Simulation summary

formula, symmetry, case, functional, remark, result
Ca4Ag3Ge, R-3m, -, DFT (PBEsol), -, density of states N(E) averaged over approximately EF ± 0.4 eV 0.435 states/eV per atom
YPd₂Sn₂, P4/nmm, "(100) face, d_slab = 8.8 Å", hybrid DFT (HSE06), doubtful: it includes the strain energy of another functional's geometry, surface energy σ 0.92 J/m2
Pt₂CuAl, Pmmm, "Ag_Cu, 1 in every 8 substituted", HISS, -, density of states N(E) averaged over approximately EF ± 0.4 eV 0.183 states/eV per atom
MgZnCdHgTe4, I-4, -, MACE-MPA-0+D3(BJ) (machine-learned potential), -, G_VRH 13.45 GPa; polycrystalline Young's modulus (Hill) 36.52 GPa; C11 51.77 GPa; C12 37.09 GPa; C13 38.03 GPa; C33 53.66 GPa
Y₂RuCo, Fm-3m, "(110) face, d_slab = 9.4 Å", hybrid DFT (HSE06), doubtful, work function φ 3.22 eV
two-layer pseudowollastonite (CaSiO₃), -, -, evGW0@r2SCAN, -, calculated largest gap near EF 7.605 eV; calculated gap between the highest occupied and lowest unoccupied levels 7.605 eV
BaTiH₄, R-3m, -, PBEsol+DMFT, -, max. long-lived d moment (PM state) 0.689 μB; maximum short-time (τ = 0) d-shell moment 1.780 μB; mass enhancement m*/m 1.655
In₃NAsSb, Cm, "(010) face, d_slab = 6.1 Å", hybrid DFT (HSE06), -, conduction band minimum below the vacuum level 4.13 eV